Calculations on a (100) film of As1 Nb1 Si1 (thickness ≈ 10 Å, N substituted for the outermost As) with DFT (r2SCAN) yield a work function of 4.46 eV.